Relaxed structures from a DFT study of N on O's site near the interface of amorphous Al2O3 on amorphous InGaZn4O7

They can include metastable forms and reference structures, such as a clean host or a free molecule. Learned potentials proposed many of the starting structures, and made any amorphous part.

A periodic cell (Al52Ga11In11NO154Zn44, charge +5), relaxed in r2SCAN:
273
Lattice="11 0 0 0 11 0 0 0 25.5228" pbc="T T T"
O 2.222 0.256 0.007
Zn 3.555 4.25 0.047
O 5.476 3.715 0.114
Zn 0.58 1.25 0.171
Zn 2.471 6.805 0.153
Al 10.72 4.511 0.309
O 8.633 7.757 0.281
Zn 10.597 7.84 0.448
Zn 5.141 8.654 0.438
Ga 6.681 0.457 0.505
In 7.631 5.847 0.683
O 7.049 9.693 0.65
O 3.228 8.735 0.768
Zn 8.657 2.275 1.347
O 3.004 5.531 1.403
O 6.056 7.215 1.5
O 3.937 1.851 1.659
O 10.441 1.501 1.812
O 7.778 3.95 1.979
O 6.919 1.32 2.113
O 10.851 4.4 2.111
In 5.746 3.128 2.173
O 0.785 7.592 2.153
Zn 4.449 6.519 2.319
In 7.744 8.452 2.256
Zn 1.32 5.707 2.453
Zn 2.303 8.83 2.532
O 8.689 6.564 2.648
Zn 10.593 10.865 2.8
Ga 3.029 0.91 2.954
O 1.636 10.636 2.998
Zn 0.359 2.715 3.145
O 4.917 4.833 3.154
O 9.486 9.325 3.229
In 8.996 4.707 3.524
Zn 10.444 7.625 3.559
O 3.765 7.891 3.588
O 2.17 2.345 3.83
O 6.949 9.616 3.816
O 4.373 10.978 3.816
Zn 6.36 0.639 3.858
O 5.487 2.486 4.304
Zn 5.12 9.114 4.274
O 1.917 5.423 4.354
In 3.472 3.846 4.456
Zn 5.882 5.663 4.584
O 10.231 3.365 4.686
O 10.303 0.238 4.822
O 0.953 8.419 4.91
Ga 8.669 10.057 4.86
Zn 2.577 7.221 5.001
Zn 1.097 10.383 4.97
O 9.915 6.396 5.118
O 7.607 4.783 5.198
O 6.596 7.254 5.39
O 7.644 0.527 5.474
Zn 4.181 0.532 5.66
In 0.386 4.837 5.702
Zn 9.454 1.653 5.926
O 4.656 4.739 5.874
Ga 8.189 6.478 5.925
In 6.423 3.153 6.109
O 4.961 9.663 6.234
O 2.39 0.05 6.266
O 9.065 9.019 6.426
O 1.721 3.501 6.647
Zn 5.268 7.801 6.706
In 10.91 8.023 6.651
O 3.257 7.504 6.79
O 5.244 1.471 6.945
Zn 1.552 1.599 6.906
Zn 6.474 10.865 6.927
O 8.313 2.65 7.198
O 0.513 6.133 7.421
Zn 3.107 9.48 7.36
O 10.784 1.306 7.606
Zn 4.486 5.294 7.694
O 8.613 6.714 7.715
O 1.136 9.076 8.048
O 5.799 3.893 8.12
Zn 2.175 6.938 8.309
O 5.54 6.808 8.354
Zn 4.481 2.384 8.471
Ga 1.782 3.802 8.471
Zn 9.834 2.655 8.611
In 8.428 8.739 8.552
O 6.788 10.018 8.605
Zn 0.243 10.726 8.619
Zn 10.031 5.674 8.802
Zn 7.25 2.862 8.851
O 2.964 5.108 8.897
O 2.614 2.198 8.966
Zn 7.115 5.907 8.986
O 4.148 9.587 9.188
O 0.159 3.995 9.347
O 8.394 4.57 9.446
Zn 5.684 8.387 9.488
O 9.52 10.21 9.607
O 5.753 1.874 9.952
O 10.412 7.1 10.102
O 7.417 7.601 10.138
Zn 5.471 10.914 10.089
O 8.647 2.153 10.197
O 2.523 7.292 10.212
O 1.192 0.038 10.374
Ga 8.383 0.363 10.603
In 2.648 9.519 10.598
Zn 3.077 5.339 10.866
In 2.276 1.756 11.086
Ga 0.905 7.166 11.118
Ga 8.317 3.849 11.205
Zn 0.127 4.361 11.327
Zn 10.657 9.968 11.291
O 3.849 0.205 11.423
Ga 5.354 2.921 11.39
O 3.642 3.556 11.41
Zn 8.851 7.177 11.389
O 6.924 10.61 11.38
O 6.515 4.348 11.538
O 9.425 5.197 11.887
O 1.104 8.792 11.946
O 0.535 2.613 12.015
O 4.262 8.341 12.037
O 9.479 0.286 12.17
O 1.419 5.653 12.151
O 9.343 8.688 12.498
N 3.969 7.416 12.741
Ga 10.059 1.84 12.888
O 8.477 2.849 12.943
Zn 7.904 9.894 12.907
Al 4.258 0.614 13.083
O 5.602 1.891 13.091
Zn 6.695 5.473 13.064
O 2.947 1.706 13.416
Zn 10.886 8.701 13.631
O 3.099 7.695 13.729
Zn 9.569 5.59 13.825
O 7.937 6.561 13.867
Zn 1.442 2.682 14.081
Zn 4.242 3.223 14.064
Al 1.376 5.537 14.066
Ga 7.114 2.554 14.155
O 4.216 10.309 14.249
O 10.977 4.295 14.342
O 2.754 4.394 14.286
O 0.121 6.899 14.259
O 6.175 4.181 14.43
O 10.864 1.539 14.477
O 5.869 8.182 14.479
O 1.132 9.933 14.504
O 7.182 10.484 14.59
Al 2.765 9.377 14.671
Al 7.412 7.54 15.297
Al 5.681 9.807 15.303
Zn 4.494 7.286 15.45
Al 0.234 0.158 15.456
O 7.733 1.843 15.736
O 1.57 5.801 15.933
O 9.681 10.433 15.902
Al 8.06 0.125 15.971
O 9.041 7.831 16.024
O 4.581 3.151 16.1
Al 10.852 3.896 16.109
Al 0.069 6.805 16.077
O 1.506 3.12 16.236
Al 2.812 4.4 16.193
Al 5.923 4.686 16.183
O 3.179 8.668 16.214
O 4.223 5.629 16.282
O 6.583 6.386 16.355
O 5.362 0.096 16.605
O 10.062 5.46 16.616
O 6.524 8.862 16.756
O 0.997 0.459 16.92
O 7.459 4.154 16.99
O 0.441 8.299 16.972
Al 9.806 9.043 17.016
Al 4.878 1.739 17.159
O 9.882 2.917 17.163
Al 8.031 2.501 17.501
Al 1.65 1.895 17.553
Al 8.64 5.293 17.662
Al 2.079 8.661 17.662
O 7.782 10.996 17.732
O 3.328 1.462 17.955
O 3.012 4.42 18.049
Al 3.665 6.011 17.995
Al 6.483 7.397 17.966
Al 6.165 10.207 18.054
O 6.217 2.344 18.184
O 2.548 7.199 18.521
O 7.868 6.542 18.642
O 5.209 6.324 18.665
O 9.53 9.401 18.708
O 2.32 9.97 18.78
O 8.861 1.855 19.038
O 1.1 2.781 18.968
Al 10.254 3.011 19.119
O 5.92 8.737 19.092
O 9.244 4.507 19.157
Al 9.007 0.104 19.28
Al 3.42 0.268 19.273
O 5.191 0.121 19.357
Al 2.505 3.96 19.718
Al 5.852 2.992 19.77
O 1.158 5.266 20
O 0.769 8.355 20.095
Al 10.037 8.427 20.09
O 4.043 2.97 20.176
O 6.587 4.56 20.177
Al 8.27 5.54 20.244
O 10.726 0.221 20.255
Al 5.329 5.767 20.348
Al 2.002 6.948 20.298
Al 1.226 10.084 20.396
O 9.449 6.891 20.537
O 3.619 5.486 20.616
Al 5.052 8.537 20.628
O 7.809 10.728 20.556
O 2.508 0.323 20.778
O 3.319 8.245 20.95
Al 6.177 0.252 20.951
O 10.533 3.022 20.958
O 6.049 1.991 21.201
O 5.928 7.107 21.296
Al 0.503 4.429 21.4
Al 10.775 1.41 21.66
O 9.544 9.114 21.658
O 5.32 9.887 21.683
Al 4.429 2.52 21.901
O 2.133 3.769 21.926
O 8.362 5.524 22.088
O 1.825 6.578 22.109
Al 9.051 7.262 22.248
Al 8.463 10.426 22.248
O 0.999 9.979 22.344
O 9.263 1.085 22.505
Al 3.276 5.282 22.498
Al 2.395 0.241 22.567
Al 2.967 8.024 22.728
O 4.032 1.05 22.77
O 4.749 4.047 22.789
O 1.121 1.553 22.887
O 6.871 0.244 22.972
O 10.779 4.799 22.976
O 7.675 7.873 23.118
O 4.208 6.784 23.166
Al 5.994 7.194 23.193
O 10.451 7.458 23.334
O 7.567 3.338 23.41
Al 8.963 4.532 23.371
Al 10.668 9.267 23.406
Al 5.1 10.472 23.415
Al 7.918 1.615 23.523
O 3.286 9.778 23.491
Al 1.641 3.191 23.703
Al 0.812 6.308 23.657
O 9.019 9.915 23.918
Al 6.057 4.168 24.02
O 2.292 5.017 24.055
O 1.933 7.82 24.194
O 5.782 8.828 24.151
O 6.508 5.834 24.31
Al 7.78 8.86 24.631
O 3.029 2.653 24.662
Al 2.155 9.513 25.016
O 5.082 0.338 25.099
O 0.406 3.081 25.061
O 9.103 4.717 25.137
O 0.341 9.508 25.113
O 8.043 1.414 25.247
Al 3.652 1.301 25.515
O 0.424 6.079 25.454

A periodic cell (Al52Ga11In11NO154Zn44, charge +4, net moment 1 μB), relaxed in r2SCAN:
273
Lattice="11 0 0 0 11 0 0 0 25.5228" pbc="T T T"
O 2.225 0.271 0.018
Al 3.658 1.313 0.027
Zn 3.56 4.3 0.039
O 5.489 3.765 0.136
Zn 0.599 1.285 0.2
Zn 2.401 6.864 0.238
O 8.635 7.77 0.242
Al 10.731 4.529 0.323
Zn 10.596 7.862 0.441
Zn 5.144 8.658 0.415
Ga 6.689 0.49 0.506
O 7.059 9.723 0.612
In 7.64 5.856 0.682
O 3.239 8.768 0.779
Zn 8.662 2.3 1.383
O 3.015 5.558 1.424
O 6.06 7.228 1.478
O 3.969 1.842 1.695
O 10.459 1.532 1.836
O 7.793 3.985 2.018
O 6.918 1.351 2.115
O 10.869 4.433 2.122
O 0.841 7.606 2.137
In 5.755 3.18 2.204
In 7.762 8.482 2.196
Zn 4.462 6.557 2.339
Zn 1.338 5.711 2.502
O 8.704 6.606 2.622
Zn 2.354 8.861 2.571
Zn 10.658 10.893 2.819
Ga 3.077 0.932 3.025
O 1.683 10.661 3.045
O 9.524 9.354 3.129
Zn 0.359 2.766 3.163
O 4.91 4.886 3.212
Zn 10.475 7.658 3.54
In 8.953 4.789 3.604
O 3.806 7.929 3.636
O 2.179 2.38 3.842
O 6.973 9.629 3.761
Zn 6.349 0.673 3.867
O 4.404 10.991 3.91
O 5.528 2.548 4.311
O 1.915 5.45 4.404
Zn 5.225 9.067 4.43
In 3.467 3.874 4.496
O 10.202 3.386 4.696
Zn 5.814 5.761 4.67
Ga 8.659 10.04 4.763
O 10.323 0.185 4.855
O 0.96 8.434 4.902
Zn 2.594 7.258 5.03
Zn 1.143 10.396 5.025
O 9.907 6.41 5.094
O 7.572 4.986 5.251
O 7.69 0.528 5.42
O 6.421 7.383 5.472
In 0.352 4.856 5.732
Zn 4.224 0.529 5.758
Zn 9.453 1.636 5.917
O 4.63 4.748 5.946
Ga 8.164 6.816 5.919
In 6.441 3.282 6.111
O 8.907 8.767 6.16
O 2.418 0.08 6.335
O 5.075 9.747 6.371
In 10.856 8.064 6.624
O 1.694 3.533 6.688
O 3.242 7.553 6.833
Zn 6.596 0.005 6.97
Zn 1.554 1.613 7.022
O 5.293 1.577 6.954
Zn 5.242 7.913 6.972
O 8.277 2.657 7.153
O 0.429 6.172 7.439
Zn 3.067 9.505 7.459
O 10.747 1.313 7.628
Zn 4.432 5.31 7.759
O 8.472 6.78 7.785
O 1.073 9.115 7.966
O 5.843 3.978 8.195
Zn 2.106 6.934 8.294
Zn 4.471 2.436 8.477
Ga 1.771 3.841 8.516
O 5.445 6.808 8.529
Zn 9.789 2.701 8.597
Zn 0.201 10.72 8.648
O 7.117 10.448 8.72
Zn 7.202 2.743 8.82
Zn 9.965 5.705 8.83
In 8.243 8.647 8.789
O 2.599 2.209 8.947
O 2.947 5.131 8.999
Zn 7.027 5.772 8.986
O 4.206 9.493 9.245
O 0.133 4.009 9.341
O 8.418 4.52 9.423
O 9.565 10.047 9.619
O 5.688 1.83 9.938
O 8.583 2.076 10.133
O 2.376 7.356 10.146
Zn 5.376 8.007 10.079
Zn 5.449 10.832 10.054
O 10.284 7.092 10.169
O 7.286 7.485 10.32
Ga 8.257 0.239 10.39
O 1.215 10.992 10.363
In 2.672 9.472 10.696
Zn 3.092 5.413 11.023
In 2.268 1.728 11.075
Ga 0.82 7.165 11.119
Ga 8.304 3.77 11.172
Zn 0.108 4.32 11.317
Zn 10.633 9.943 11.312
Ga 5.33 2.872 11.387
O 3.625 3.532 11.435
O 6.865 10.525 11.366
O 3.816 0.2 11.451
O 6.505 4.294 11.5
Zn 8.783 7.105 11.55
O 9.399 5.109 11.896
O 4.313 8.208 11.857
O 9.389 0.249 12.038
O 0.512 2.559 11.966
O 1.054 8.771 11.984
O 1.36 5.633 12.127
N 3.908 7.146 12.498
O 9.291 8.664 12.577
Ga 10.034 1.743 12.806
O 8.471 2.788 12.918
Zn 7.88 9.934 12.886
Zn 6.676 5.432 13.019
Al 4.236 0.584 13.115
O 5.595 1.853 13.094
O 2.952 1.706 13.473
O 3.123 7.522 13.654
Zn 10.852 8.67 13.656
Zn 9.567 5.426 13.847
O 7.974 6.469 13.829
Zn 4.221 3.226 14.007
Al 1.381 5.519 14.036
Ga 7.118 2.509 14.138
Zn 1.391 2.622 14.096
O 4.204 10.231 14.226
O 0.025 4.231 14.327
O 2.796 4.459 14.286
O 0.15 6.862 14.264
O 10.873 1.401 14.365
O 6.183 4.15 14.406
O 5.952 8.163 14.424
O 1.161 9.842 14.515
Al 2.781 9.203 14.563
O 7.164 10.516 14.585
Zn 4.496 7.199 15.188
Al 7.455 7.493 15.231
Al 5.683 9.771 15.279
Al 0.268 0.097 15.424
O 7.789 1.845 15.733
O 9.689 10.436 15.893
Al 8.066 0.118 15.962
O 1.4 5.601 16.035
O 9.058 7.87 15.97
O 4.584 3.161 16.094
Al 5.931 4.681 16.149
Al 10.992 6.823 16.054
O 3.166 8.556 16.149
O 1.593 3.043 16.185
Al 0.027 4.067 16.164
Al 2.885 4.33 16.176
O 4.232 5.649 16.227
O 6.645 6.362 16.328
O 9.936 5.509 16.527
O 5.362 0.096 16.58
O 6.481 8.854 16.741
O 0.978 0.425 16.915
O 7.444 4.136 16.981
O 0.433 8.282 16.967
Al 9.811 9.058 17.005
Al 4.893 1.735 17.145
O 9.998 3.023 17.15
Al 1.656 1.859 17.524
Al 8.093 2.528 17.455
Al 8.59 5.308 17.635
Al 2.094 8.653 17.606
O 7.789 10.953 17.721
O 3.339 1.449 17.938
Al 3.669 6.052 17.916
Al 6.474 7.407 17.927
O 3.062 4.44 18.024
Al 6.159 10.198 18.026
O 6.239 2.325 18.172
O 2.547 7.203 18.505
O 5.203 6.336 18.625
O 7.852 6.56 18.637
O 9.552 9.399 18.701
O 2.337 9.951 18.749
O 8.93 1.846 18.948
O 1.146 2.793 18.933
Al 10.295 3.045 19.065
O 9.23 4.518 19.128
O 5.934 8.74 19.086
Al 9.024 0.102 19.247
Al 3.429 0.251 19.246
O 5.198 0.115 19.34
Al 5.862 3 19.741
Al 2.53 3.971 19.674
O 1.179 5.262 19.989
O 0.786 8.35 20.102
Al 10.056 8.428 20.081
O 10.745 0.22 20.245
O 4.056 2.987 20.158
O 6.586 4.572 20.154
Al 8.272 5.553 20.228
Al 5.33 5.785 20.308
Al 2.03 6.948 20.287
Al 1.242 10.078 20.381
O 9.458 6.896 20.521
O 7.832 10.764 20.543
O 3.629 5.498 20.614
Al 5.07 8.551 20.621
O 2.524 0.312 20.756
Al 6.189 0.265 20.919
O 10.561 3.029 20.915
O 3.338 8.257 20.948
O 6.06 2.001 21.177
O 5.938 7.111 21.275
Al 0.53 4.425 21.393
Al 10.794 1.422 21.637
O 9.555 9.124 21.642
O 5.345 9.905 21.674
Al 4.443 2.536 21.881
O 2.155 3.774 21.937
O 8.373 5.531 22.077
O 1.843 6.585 22.104
Al 9.064 7.27 22.233
Al 8.484 10.451 22.23
O 1.015 9.986 22.335
Al 2.409 0.25 22.549
O 9.285 1.109 22.497
Al 3.292 5.287 22.494
O 4.041 1.065 22.749
Al 2.986 8.028 22.729
O 4.761 4.048 22.795
O 1.139 1.565 22.872
O 6.894 0.262 22.976
O 10.789 4.803 22.963
O 7.684 7.89 23.09
O 4.229 6.787 23.154
Al 6.009 7.198 23.173
O 10.47 7.465 23.315
O 7.579 3.347 23.413
Al 8.973 4.548 23.37
Al 10.684 9.275 23.391
Al 5.115 10.498 23.404
Al 7.944 1.626 23.533
O 3.299 9.795 23.488
Al 1.663 3.198 23.708
Al 0.834 6.315 23.652
O 9.037 9.931 23.898
Al 6.068 4.179 24.025
O 2.302 5.024 24.054
O 5.791 8.839 24.131
O 1.96 7.825 24.2
O 6.534 5.845 24.292
Al 7.783 8.883 24.599
O 3.043 2.668 24.693
Al 2.167 9.531 25.013
O 5.09 0.369 25.091
O 0.419 3.101 25.064
O 9.114 4.725 25.139
O 0.354 9.511 25.1
O 8.066 1.441 25.262
O 0.422 6.098 25.445

A periodic cell (Al52Ga11In11NO154Zn44, charge +5), relaxed in r2SCAN:
273
Lattice="11 0 0 0 11 0 0 0 25.5228" pbc="T T T"
O 2.209 0.256 0.006
Al 3.639 1.305 -0.002
O 5.459 3.665 0.116
Zn 3.55 4.236 0.062
Zn 2.506 6.778 0.102
Zn 0.573 1.259 0.178
Al 10.705 4.514 0.311
O 8.636 7.76 0.305
Ga 6.676 0.455 0.514
Zn 10.601 7.825 0.472
Zn 5.14 8.649 0.451
In 7.631 5.848 0.687
O 7.053 9.693 0.659
O 3.225 8.723 0.772
Zn 8.652 2.263 1.365
O 3.008 5.535 1.398
O 6.052 7.21 1.515
O 3.922 1.837 1.671
O 10.436 1.488 1.822
O 7.763 3.944 1.975
O 6.913 1.31 2.129
O 10.84 4.392 2.113
In 5.731 3.113 2.185
O 0.774 7.578 2.167
Zn 4.448 6.507 2.331
In 7.737 8.446 2.266
Zn 1.32 5.699 2.439
Zn 2.295 8.807 2.535
O 8.688 6.553 2.669
Zn 10.588 10.849 2.81
Ga 3.018 0.891 2.965
O 1.63 10.614 3.011
Zn 0.354 2.705 3.145
O 4.896 4.815 3.172
O 9.477 9.309 3.242
In 8.98 4.686 3.524
Zn 10.43 7.604 3.564
O 3.755 7.873 3.602
O 2.159 2.328 3.837
O 6.936 9.593 3.834
O 4.367 10.958 3.824
Zn 6.354 0.619 3.87
O 5.477 2.47 4.315
O 1.904 5.405 4.349
Zn 5.108 9.094 4.287
In 3.454 3.827 4.481
Zn 5.862 5.633 4.607
O 10.211 3.344 4.683
O 10.294 0.214 4.829
O 0.943 8.388 4.916
Ga 8.666 10.03 4.878
Zn 2.565 7.197 5.007
Zn 1.083 10.353 4.987
O 9.909 6.379 5.145
O 7.595 4.756 5.206
O 6.585 7.227 5.399
O 7.634 0.494 5.489
Zn 4.166 0.501 5.666
In 0.373 4.811 5.691
Zn 9.441 1.627 5.929
O 4.635 4.718 5.908
Ga 8.173 6.446 5.938
In 6.412 3.122 6.121
O 2.378 0.03 6.276
O 4.928 9.626 6.263
O 9.062 8.99 6.444
O 1.722 3.496 6.628
In 10.891 7.952 6.645
Zn 5.253 7.758 6.711
O 3.248 7.461 6.806
O 5.248 1.425 6.942
Zn 1.555 1.581 6.948
Zn 6.467 10.818 6.939
O 8.288 2.613 7.208
Zn 3.077 9.443 7.354
O 0.525 6.065 7.452
O 10.764 1.274 7.596
Zn 4.466 5.25 7.744
O 8.61 6.674 7.723
O 1.114 9.037 8
O 5.772 3.836 8.139
Zn 2.18 6.92 8.336
Ga 1.756 3.834 8.442
O 5.538 6.764 8.357
Zn 4.473 2.329 8.458
Zn 9.8 2.611 8.605
In 8.437 8.69 8.576
O 6.786 9.954 8.609
Zn 0.184 10.655 8.563
O 2.577 2.171 8.847
Zn 10.009 5.63 8.83
Zn 7.222 2.811 8.871
O 2.964 5.067 9.014
Zn 7.11 5.875 9.005
O 0.142 3.921 9.35
O 4.179 9.585 9.289
O 8.366 4.521 9.446
Zn 5.686 8.335 9.486
O 9.5 10.181 9.632
O 5.706 1.788 9.957
O 10.377 7.091 10.092
Zn 5.517 10.846 10.113
O 8.629 2.113 10.211
O 2.518 7.368 10.189
O 7.413 7.562 10.157
O 1.154 10.95 10.298
Ga 8.397 0.333 10.659
In 2.64 9.484 10.659
In 2.191 1.665 10.888
Zn 3.061 5.142 10.988
Ga 0.904 7.13 11.068
Ga 8.258 3.813 11.214
Zn 0.074 4.263 11.326
Zn 10.637 9.893 11.302
Ga 5.307 2.786 11.433
Zn 8.839 7.167 11.439
O 6.933 10.597 11.449
O 3.536 3.269 11.47
O 6.447 4.227 11.522
O 3.706 0.216 11.566
O 9.402 5.137 11.865
O 1.113 8.733 11.951
O 0.603 2.526 12.06
O 1.333 5.568 12.052
O 9.519 0.27 12.21
O 5.013 6.804 12.37
N 3.873 6.371 12.501
O 9.389 8.68 12.527
Ga 10.047 1.847 12.905
O 8.445 2.808 12.94
Zn 6.57 5.511 12.975
Zn 7.931 9.854 12.98
Al 4.218 0.564 13.206
O 5.543 1.861 13.164
O 3.173 6.845 13.463
Zn 0.017 8.742 13.654
Zn 9.614 5.64 13.782
O 7.928 6.527 13.762
Zn 1.509 2.687 14.02
Al 1.489 5.589 13.963
O 2.969 1.389 14.135
Ga 7.127 2.587 14.202
Zn 4.288 3.108 14.231
O 2.795 4.301 14.236
O 0.166 6.928 14.232
O 0.057 4.375 14.282
O 4.232 10.242 14.33
O 6.193 4.208 14.42
O 1.045 10.164 14.394
O 5.84 8.145 14.537
O 10.751 1.766 14.572
O 7.226 10.398 14.687
Al 7.386 7.489 15.18
Zn 4.114 7.565 15.242
Al 2.629 10.491 15.227
Al 0.15 0.303 15.392
Al 5.662 9.768 15.355
O 7.715 1.828 15.777
O 1.746 5.918 15.832
O 8.873 8.067 15.94
Al 10.829 3.872 15.999
Al 0.216 6.784 16.034
Al 8.032 0.118 16.061
O 9.748 10.623 16.15
O 1.526 3.245 16.231
O 4.636 3.272 16.2
Al 2.885 4.483 16.151
Al 5.966 4.79 16.156
O 4.31 5.806 16.192
O 2.988 8.967 16.181
O 1.552 0.521 16.42
O 6.855 6.368 16.429
O 10.076 5.511 16.524
O 5.354 0.181 16.606
O 7.472 4.141 16.947
O 6.156 8.852 16.872
O 0.383 8.278 16.973
Al 9.767 9.052 17.024
O 9.933 2.891 17.102
Al 4.957 1.808 17.202
Al 1.781 1.973 17.444
Al 8.075 2.56 17.507
Al 8.566 5.412 17.546
Al 2.011 8.729 17.668
O 7.719 10.871 17.788
Al 3.733 6.133 17.902
O 3.395 1.537 17.987
O 3.063 4.541 18.001
Al 6.515 7.457 18.007
Al 6.071 10.194 18.108
O 6.29 2.341 18.248
O 2.598 7.287 18.487
O 5.248 6.365 18.663
O 7.918 6.609 18.699
O 9.551 9.376 18.734
O 2.162 10.113 18.732
O 1.141 2.749 18.885
O 8.928 1.812 18.961
Al 10.293 3.022 19.041
O 9.22 4.495 19.024
O 6.051 8.76 19.239
Al 8.971 0.068 19.28
Al 3.365 0.317 19.292
O 5.121 0.104 19.395
Al 2.561 4.023 19.653
Al 5.874 3.011 19.805
O 1.201 5.27 19.959
O 0.798 8.367 20.088
Al 10.057 8.367 20.087
O 4.051 3.01 20.165
O 6.609 4.577 20.167
Al 8.331 5.519 20.204
O 10.697 0.227 20.279
Al 5.353 5.786 20.342
Al 2.049 6.965 20.286
Al 1.176 10.112 20.419
O 3.635 5.516 20.616
O 9.586 6.795 20.568
O 7.793 10.781 20.583
Al 5.087 8.541 20.687
O 2.487 0.315 20.809
O 10.56 3.053 20.886
Al 6.151 0.261 20.977
O 3.336 8.26 20.953
O 6.014 1.997 21.228
O 5.92 7.093 21.349
Al 0.534 4.451 21.373
Al 10.754 1.45 21.643
O 9.482 9.069 21.621
O 5.311 9.902 21.729
Al 4.384 2.541 21.907
O 2.149 3.781 21.941
O 8.347 5.512 22.068
O 1.821 6.578 22.096
Al 9.048 7.248 22.243
Al 8.47 10.439 22.241
O 0.97 9.978 22.367
O 9.26 1.111 22.512
Al 3.279 5.293 22.505
Al 2.372 0.25 22.594
Al 2.958 8.038 22.731
O 4.003 1.07 22.792
O 4.739 4.057 22.8
O 1.097 1.574 22.877
O 6.872 0.249 23.001
O 10.783 4.787 22.957
O 4.189 6.798 23.198
Al 5.988 7.18 23.227
O 7.682 7.823 23.165
O 10.444 7.456 23.339
O 7.562 3.339 23.421
Al 8.957 4.535 23.359
Al 10.67 9.255 23.443
Al 5.093 10.478 23.443
Al 7.914 1.618 23.54
O 3.273 9.784 23.506
Al 1.618 3.207 23.703
Al 0.802 6.308 23.651
O 9.022 9.909 23.904
Al 6.046 4.151 24.034
O 2.287 5.033 24.062
O 1.912 7.829 24.187
O 5.785 8.827 24.166
O 6.475 5.817 24.348
Al 7.784 8.855 24.639
O 2.993 2.657 24.68
Al 2.146 9.508 25.032
O 5.07 0.337 25.117
O 0.382 3.084 25.062
O 9.097 4.734 25.125
O 0.332 9.501 25.146
O 8.043 1.411 25.264
O 0.422 6.074 25.455
